{"formula": "Au4AgIn3Bi2", "sg": "P3m1, No. 156", "case": "Mn_Bi defect (11-fold site), 1 of 6 replaced", "xc": "PBEsol", "substitution energy [eV]": 0.51}
{"formula": "Sc5SiTe5", "sg": "P-1, No. 2", "case": "Se_Te defect (site 3 of 3), 1 of 15 replaced", "xc": "PET-OMAD-S (machine-learned potential)", "substitution energy [eV]": -0.75}
{"formula": "2H-MoSe2", "case": "Sn_Mo defect, 1 of 8 replaced", "xc": "LDA", "remark": "doubtful: it includes the strain energy of another functional's geometry", "substitution energy [eV]": 4.76}
{"formula": "ordered HfGa0.5Al1.5", "sg": "R-3m, No. 166", "case": "Zr_Hf defect, 1 of 8 replaced", "xc": "PBEsol", "substitution energy [eV]": -0.32}